Simulation summary

## gas-phase reaction Mo((CH3)3CN)2(N(CH3)2)2 → Mo(CH3C(CH3)N)((CH3)3CN)(N(CH3)2)2 + CH3
a collision-limit estimate on ωB97M-V//PBE0-D3(BJ) with Lindemann falloff results
remark: not checked against measurements
upper bound on the rate constant as log10(k/s⁻¹), 300 °C, 100 Pa N₂: -3.5

## the gas-phase reaction CH3C(CH3)NC(CH3)O → CH3C(CH3)N + CH3CO
a collision-limit estimate on ωB97M-V//PBE0-D3(BJ) with Lindemann falloff results
remark: not checked against measurements
upper bound on the rate constant as log10(k/s⁻¹), 300 °C, 100 Pa N₂: -9.9

## gas-phase reaction IrH(CO)4 → IrH(CO)3 + CO
a collision-limit estimate on PBE0-D3(BJ) with Lindemann falloff results
remark: not checked against measurements
upper bound on the rate constant as log10(k/s⁻¹), 300 °C, 100 Pa N₂: 4.6

## gas-phase reaction Al(dmap)I2 → AlI2 + dmap, dmap: 1-dimethylamino-2-propoxide
a collision-limit estimate on ωB97M(2)//PBE0-D3(BJ) with Lindemann falloff results
remark: not checked against measurements
upper bound on the rate constant as log10(k/s⁻¹), 300 °C, 100 Pa N₂: -32.5